crystal; space group; system; theory; electron effective mass [m₀]
Ge2ZrTiO8; P2, no. 3; biaxially strained by -0.75% in the (001) plane; DFT (r2SCAN); 1.69